First-principles data

Crystal & Space group & System & Functional & Remark & E$_{form}$ [eV] \\
\hline
As$_4$In$_7$N$_2$P & Imm2, no. 44 & neutral N-site vacancy (site 1 of 2), supercell size: 28 atoms, reference: pure elements & MACE-MPA-0 (machine-learned potential) & - & 0.05 \\
Ca2ZnSn & P4/mmm & neutral Sn-on-Zn antisite, 32-atom cell, from the pure elements & MACE-MPA-0 (machine-learned potential) & - & -0.56 \\
Sc$_2$Rh$_4$ZnGa intermetallic & P4/mmm, no. 123 & neutral Rh on the Sc site (site 1 of 2), supercell size: 32 atoms, reference: pure elements & r2SCAN & - & 2.95 \\
titanium platinum antimonide (Ti$_{10}$PtSb$_5$) & I422, no. 97 & neutral Ti on the Sb site (next to 10 Ti), supercell size: 32 atoms, reference: pure elements & LDA & doubtful: it includes the strain energy of another functional's geometry & 2.18 \\
WMo3S2Te6 & Imm2 & neutral W interstitial, 24-atom cell, from the pure elements & rev-vdW-DF2 & doubtful: the cells may differ in a second way, such as a distortion that only some of them made, so their differences needn't come from the stated change & 4.09 \\
MgZnSnO4 & Imma & neutral Mg-on-Sn antisite, 28-atom cell, from the pure elements & LDA & doubtful: it includes the strain energy of another functional's geometry & 1.08 \\
ordered Rb$_{0.5}$K$_{1.5}$CuAs & Pm & neutral H in an interstitial position, relative to the pure elements, supercell of 32 atoms & HSE06 & - & 1.12 \\
BBr$_2$O$_3$RbZn$_2$ & R32, no. 155 & neutral Zn on the Br site, supercell size: 36 atoms, reference: pure elements & PBEsol & - & 4.60 \\